First-principles data

## Y₃MnAu₅ intermetallic (space group R3̄)
GGA-PBE results
maximum local spin moment: 3.940 Bohr magnetons

## NiSnO₃ (nickel tin oxide) (space group R3̄)
GGA-PBEsol results
maximum local spin moment: 1.570 Bohr magnetons

## HfTiFe2H2 (space group Amm2), +1.6% biaxial strain in the (001) plane
GGA-PBEsol results
remark: doubtful
maximum local spin moment: 0.260 Bohr magnetons

## rhombohedral BiFeO3 (space group R3c), +1% uniaxial strain along [0001]
LDA+U results
remark: not the ground state
maximum local spin moment: 4.119 Bohr magnetons
lab value: unstrained BiFeO3 (perovskite, R3c): ordered moment = 3.7 μB (for Fe, neutron diffraction)

## Cs₄MnSn₂O₇ (cesium manganese tin oxide) (space group P1̄)
PBE+U results
maximum local spin moment: 4.570 Bohr magnetons

## SrV₂B₂O₇ (space group R32)
r²SCAN results
maximum local spin moment: 1.800 Bohr magnetons

## KCdNiF₆ (potassium cadmium nickel fluoride) (space group Imma)
r²SCAN results
maximum local spin moment: 0.910 Bohr magnetons

## Rb₃Co₂F₇ (rubidium cobalt fluoride) (space group Fmm2)
r²SCAN results
maximum local spin moment: 2.760 Bohr magnetons

## Gd₃NbO₇ (gadolinium niobium oxide) (space group C222₁)
PBE+U results
maximum local spin moment: 6.840 Bohr magnetons

## LuAg₂FeO₄ (lutetium silver iron oxide) (space group C2/m)
WC results
maximum local spin moment: 3.924 Bohr magnetons

## FePt₆Zn₅B₃ (iron platinum zinc boride) (space group Cmcm)
GGA-PBE results
maximum local spin moment: 2.950 Bohr magnetons

## 4H-SrMnO₃ (space group P6₃/mmc), -4.5% biaxial strain in the (0001) plane
GGA-PBE results
remark: not the ground state
maximum local spin moment: 2.640 Bohr magnetons
E_strain: 46.10 meV atom⁻¹
mean in-plane normal stress in the tension-positive convention: -14.40 GPa
lab value: unstrained SrMnO3 (cubic, Pm-3m): ordered moment = 2.6 μB (for Mn, 77 K)

## NiSnP₂O₈ (space group C2/m)
GGA-PBE results
maximum local spin moment: 1.647 Bohr magnetons

## Gd₂O₂Se (space group I4/mmm)
r²SCAN results
maximum local spin moment: 6.754 Bohr magnetons

## BaYCuCoO₅ (space group P4mm), +1% uniaxial strain along [100]
GGA-PBEsol results
maximum local spin moment: 0.172 Bohr magnetons
E_strain: 0.708 meV atom⁻¹
axial stress under uniaxial loading (tensile positive): 1.998 GPa

## Ge2V2Te5 (space group P-3m1), P-3m1 order with 43% unlike pairs
GGA-PBEsol results
maximum local spin moment: 2.076 Bohr magnetons